DFT results

| Crystal | System | Theory | Remark | Harmonic vibrational frequency [cm^-1] |
|---|---|---|---|---|
| α-cristobalite SiO$_2$(101) surface with 4.9 single silanol groups per nm² | band of the Si-O stretch of OH bonded to Hf and Si (one mode per cell) at the reacting site before the step O-HfBr3* + H2S → O-HfBr2(SH)* + HBr (earlier: HfBr4 binds at O-H and loses Br as HBr), 1.6 nm² supercell | rev-vdW-DF2 | such values missed their lab check in r2SCAN+rVV10; less sure, as it couples to atoms that were held | 796 |